amorphous In-Ga-Zn oxide (In:Ga:Zn = 3:1:1), O atom (neighbours Zn at 1.96 Å (which has 4 O), Zn at 2.05 Å (4 O), In at 2.15 Å (6 O), In at 2.21 Å (6 O)), defect-free, quenched sample 5, 1 eV broadening, energy scale calibrated to ZnO's measured peak / r2SCAN with a full core hole (remark: not checked against measurements; a learned potential made the glass) / X-ray absorption cross-section σ at O K-edge peak 1 of 2: 1.01 Mb / maximum cross-section σ_max of O K-edge absorption peak 2 of 2: 0.96 Mb
tetragonal MgZnSe2 (P-4m2), zinc-site arsenic (AsZn), atomically ordered alloy / r2SCAN+rVV10 with HSE06 band edges (remark: a charge may not be stable; the host's gap may be too narrow) / (+/2+) double donor level above the valence band: 0.22 eV / (+/2+) double donor level below the conduction band: 2.73 eV
amorphous oxide of In and Zn in the atomic ratio 5:1, O atom (bonded to 3 In; 3.74 Å from the defect) at interstitial H (charge +1; as a hydroxyl; nearest metals In at 2.5 Å, In at 2.6 Å, In at 2.7 Å, In at 2.8 Å and Zn at 2.9 Å) / r2SCAN (remark: not checked against measurements; a learned potential made the glass; without the cell's charged background, about 0.2 eV higher per unit of positive charge; with the core hole its sign may differ) / O 1s binding energy shift in the initial-state approximation, relative to the O mean in the pristine film: 0.01 eV / initial-state oxygen 1s core-electron binding energy minus that of the same atom without the defect: 0.24 eV
monoclinic zirconium(IV) oxide, zirconium-site rhodium (RhZr), charge +2, spin 3/2, about C1 symmetry, nucleus: Zr with 7 O at 2.03 to 2.29 Å, 3.8 Å from the atom with the most spin / r2SCAN on HSE06 geometries (remark: a lower, rearranged state exists) / net spin within the atom's Voronoi cell: -0.013 electrons
the gas-phase protolysis HfHI3 + H2 → HfH2I2 + HI / ωB97X-D3(BJ) / Hf–H internuclear separation for the new bond in the first-listed product: 1.83 angstrom / BO_Mayer(Hf–H) of the new bond in product 1: 0.98 / net atomic charge of Hf in the first product by Hirshfeld partitioning: 0.55 e / r_H–I (new bond in product 2): 1.61 angstrom / Mayer bond order of the second product's new hydrogen–iodine bond: 0.99
Al(N(CH3)2)2F* → Al(N(CH3)2)F* + N(CH3)2* on the Al/Ru-terminated RuAl(110) surface / RPBE//rev-vdW-DF2 / activation barrier relative to the adsorbed reactant: 0.72 eV / energy of the activated complex relative to the reactant in the gas phase: -0.47 eV
bare α-Al2O3(1-102), ordered monolayer of the phosphonic acid C8H19O3P (R-PO(OH)2 → RPO3H* + H*, R = octyl, H* on a surface anion), 4.11 molecules per nm², 1 per cell / optB88-vdW on rev-vdW-DF2 geometries (remark: not checked against measurements) / per-molecule reaction energy ΔE_r (from the uncoated surface and gaseous reactant, ΔE_r < 0 favorable): -4.99 eV
gas-phase protolysis Ti(N(CH3)2)2Cl2 + HCOOH → Ti(N(CH3)2)2(HCOO)Cl + HCl / transition-state theory with Eckart tunneling on ωB97M-V//ωB97X-D3(BJ) (remark: this method missed its lab check on rates; a lower saddle may exist) / log₁₀ of the rate coefficient in cm³ molecule⁻¹ s⁻¹ at 100 °C in the high-pressure limit: -16.2 / log₁₀ of the rate coefficient in cm³ molecule⁻¹ s⁻¹ at 200 °C in the high-pressure limit: -16.0 / log₁₀ of the rate coefficient in cm³ molecule⁻¹ s⁻¹ at 300 °C in the high-pressure limit: -15.9 / log₁₀ of the rate coefficient in cm³ molecule⁻¹ s⁻¹ at 400 °C in the high-pressure limit: -15.7
formation of RhH(SH)Cl(CO)2 from RhCl(CO)2 and H2S by gas-phase oxidative addition / transition-state theory with Eckart tunneling on PBE0-D3(BJ)//ωB97X-D3(BJ) (remark: the same calculation in ωB97M-V missed its lab check on rates; overstated, as the saddle lies below the reactants; may be far slower at low pressure) / log₁₀ of the rate coefficient in cm³ molecule⁻¹ s⁻¹ at 100 °C in the high-pressure limit: -9.7 / log₁₀ of the rate coefficient in cm³ molecule⁻¹ s⁻¹ at 200 °C in the high-pressure limit: -10.5 / log₁₀ of the rate coefficient in cm³ molecule⁻¹ s⁻¹ at 300 °C in the high-pressure limit: -11.0 / log₁₀ of the rate coefficient in cm³ molecule⁻¹ s⁻¹ at 400 °C in the high-pressure limit: -11.3
SiOₓ glass (x = 1.5, simulated as Si44O66), reaction Si-Si + HCl → Si-Cl + H-Si of one molecule with one Si-Si bond, local geometry of one site picked for a low-lying saddle point: 2.3 Å bond from the attacked Si (bound to 2 O, 2 Si) to the leaving Si (bound to 3 O, 1 Si, angles to the bond 107°, 108° and 116°) / rev-vdW-DF2 on r2SCAN+rVV10 geometries (remark: barely checked against measurements; the glass is a bond-switching model; other bonds change too; probably about 0.2 eV too low, to judge by coupled cluster on molecules) / E_TS (vs. free gas + empty glass): 0.76 eV / ΔE‡ relative to the molecule's lowest minimum beside the bond: 1.12 eV
gas-phase ion-pair formation e⁻ + AsH(NMe2) → AsH⁻ + NMe2⁺ (rearranged) + e⁻ / PBE0-D3(BJ)//ωB97X-D3(BJ) (remark: not checked against measurements) / 0 K thermochemical threshold energy: 7.18 eV
monoclinic hafnium(IV) oxide, hydrogen interstitial defect adjacent to hafnium-site calcium (H(i)–Ca(Hf)), total magnetization (μB): 1 for q = 0, 0 for q = -1 / HISS + one-dimensional multiphonon theory with HSE06 coupling (remark: one charge is never the lowest (negative U); the host also self-traps holes; from an extrapolated curve; near or past the s-wave limit, so it only shows fast capture; such values missed their lab check badly, and real capture can be far faster) / σ_p (direct multiphonon, 300 K, q = -1): 9e-13 cm²
Ti(0001) with 0.8 I/nm² on the terrace, etch step *Ti + *I → TiI(g) (the Ti is an adatom, and takes I from the terrace), surface area of 1.19 nm² per cell / r2SCAN+rVV10 (remark: not checked against measurements; r2SCAN+rVV10's magnetism here may be an artefact; the open-shell product is less sure) / reaction energy with the separated products as the final state: 4.67 eV / ΔE_des of the gaseous product: 4.78 eV
outward diffusive transport of O at the mixed Si–Ti termination of TiSi(210), axes b < c < a, the most weakly bound atom of an adsorbed layer of 5.1 O atoms/nm² (5 per cell), with the others left on the surface, from its most stable site 2.15 to 4.3 Å deep to that up to 2.15 Å deep / r2SCAN+rVV10 on rescaled rev-vdW-DF2 geometries (remark: not checked against measurements; not the effective barrier, as the route passes a lower minimum that would trap the atom) / E_TS − E_IS without zero-point energy: 0.65 eV
amorphous oxide of In and Ga in the atomic ratio 1:2, O atom (bonded to 1 In and 2 Ga; 2.67 Å from the defect) at an O vacancy with one H 2.3 Å away (charge -1; as H on metal; the missing O was bonded to 1 In and 3 Ga; the metals nearest to the vacant site are Ga at 1.6 Å, Ga at 1.7 Å, Ga at 2.3 Å, In at 2.7 Å and Ga at 3.3 Å) / HSE06 on r2SCAN geometries (remark: such values missed their lab check; a learned potential made the glass; metals trap two of the electrons, and in HSE06 such forms are almost never as stable as charge +1; the sign means little, as η is near 1) / ¹⁷O C_Q: -5.01 MHz
a-InGaZnO4 cooled at a rate of 3 × 10¹² K/s, O atom (bonded to 1 In and 3 Zn; 3.12 Å from the defect) at an O vacancy holding two H (charge 0; as two H on metals; the missing O was bonded to 2 In and 2 Zn; nearest metals In at 2.0 Å, Zn at 2.0 Å, Zn at 2.2 Å, In at 2.7 Å and Ga at 3.3 Å) / r2SCAN (remark: not checked against measurements; a learned potential made the glass; with the core hole its sign may differ) / O 1s binding energy shift in the initial-state approximation, relative to the O mean in the pristine film: -0.28 eV / initial-state oxygen 1s core-electron binding energy minus that of the same atom without the defect: -0.27 eV
a Si vacancy near the interface of SiO2 on 4H-SiC(11-20), 5.3 Å into the 4H-SiC from interface 1, at a site bonded to 4 C / HSE06 (remark: one site in one model) / net spin magnetic moment in charge state -2: 2 μ_B / nearest C–C spacing across the vacancy for q = -2: 3.33 angstrom / largest atomic Hirshfeld spin population, on C, charge state -2: 0.53 μ_B
isolated Hf(ads) at step B (triangular microfacet) of Rh(111) / r2SCAN+rVV10 (remark: this method missed its lab check on metal adatoms; the slab's magnetism may be an artefact) / adsorption energy at the base of the step, with respect to an isolated atom (negative means binding): -8.803 eV
uncovered GaP (110) crystal face, etch step *PH2 + *PH → *P + PH3(g) (PH3 forming from PH2 and a neighbouring PH; once the site has reacted with 3 HBr), simulation cell of 1.25 nm² / r2SCAN+rVV10 (remark: the initial surface may have a lower form; the product's form varies between like surfaces) / ΔZPE of reaction to the separated products: -0.09 eV
unsupported (100) thin film of fluorite-structured CeO2 (Fm-3m) with 6 cation layers, with 1 adsorbed HCl per face in a 29 Å² surface unit cell / r2SCAN+rVV10 (remark: not checked against measurements) / average Bader charge on the cations of cation plane 1, counting inwards from the surface (mean of the two sides): 2.35 e / average Bader charge on the cations of cation plane 2, counting inwards from the surface (mean of the two sides): 2.38 e / average Bader charge on the cations of cation plane 3, counting inwards from the surface (mean of the two sides): 2.38 e
5-coordinate surface site on α-AlF3(01-12), reaction Al(N2H4)2* + 3 F* → Al vacancy + AlF3(N2H4)2(g) at a top Al atom (originally bonded to 5 F), surface area of 1.92 nm² per cell / r2SCAN+rVV10 (remark: not checked against measurements; a state may be metastable) / desorption energy (E_des) of the etch product: 6.18 eV
RuCl2(CO)3 + N2H4 → Ru(NH2NH)Cl(CO)3 + HCl (gas-phase protonolysis) / ωB97M-V//ωB97X-D3(BJ) / Eckart transmission coefficient for the highest-energy transition state at 100 °C: 1 / Eckart transmission coefficient for the highest-energy transition state at 200 °C: 1 / Eckart transmission coefficient for the highest-energy transition state at 300 °C: 1 / Eckart transmission coefficient for the highest-energy transition state at 400 °C: 1
gas-phase formation of MoO2ClI and TiCl3I from MoO2I2 and TiCl4 via ligand exchange / PBE0-D3(BJ)//ωB97X-D3(BJ) (remark: not checked against measurements) / enthalpy of the singlet transition state for step 2 of 2 relative to the separated reactants at 298 K: 27.0 kJ/mol
amorphous In-Ga oxide (In:Ga = 1:1), O vacancy with one H 3.1 Å away (charge 0; as H on metal; the missing O was bonded to 1 In and 2 Ga; the metals nearest to the vacant site are Ga at 1.9 Å, Ga at 2.2 Å, In at 2.2 Å, Ga at 2.6 Å and Ga at 3.5 Å) / HSE06 on r2SCAN geometries (remark: not checked against measurements; a learned potential made the glass; it may ionize in a larger cell; this form is never the stable one in HSE06) / rms EPR linewidth ΔB_rms (whole pattern, In, Ga and H hyperfine structure): 96.8 mT / standard deviation of the full EPR spectrum due to In, Ga and H hyperfine splittings excluding the largest-contributing nucleus: 59.8 mT / spin participation number divided by the number of atoms in the cell (N ≈ 180): 0.033